Calculated properties

[LAK] orthorhombic ordered In0.75Al0.25Sb0.5As0.5 [Pmm2] (remark: doubtful: it includes the strain energy of another functional's geometry): energy of mixing from In3AlSb4 and In3AlAs4 in the Pmm2 structure = 34.90 meV/atom